Simulation summary

adsorbate-free rutile-type GeO₂(110), ordered monolayer of the alcohol C4H10O (R-OH → RO* + H*, R = butyl, H* on a surface anion), 3.74 molecules per square nanometre, with 2 in the computational cell
functional: rev-vdW-DF2
remark: this kind of calculation missed its lab check; sensitive to the slab's thickness; protons moved, so the layer isn't quite the equation's product
monolayer thickness (top atom of the uncoated surface to top atom of the molecules, excluding H): 4.1 angstrom